C_i defect near the interface of nitrided SiO$_{2}$ on the (11$\bar{2}$0) face of 4H-SiC, in amorphous SiO$_{2}$, 5.3 Å from interface 2, coordinated by 1 O and 1 Si in charge state +2 and by 1 O and 2 Si in charge state -1; HSE06 (remark: one site in one model; includes a wider rearrangement of the stack; this method missed its lab check); +2/0 CTL referenced to the 4H-SiC VBM 0.17 eV; (+2/0) level below E$_{C}$ of 4H-SiC 2.97 eV; (+2/0) charge transition level above the a-SiO$_{2}$ VBM 2.74 eV; E$_{C}$ − E$_{t}$ (+2/0, a-SiO$_{2}$) 4.74 eV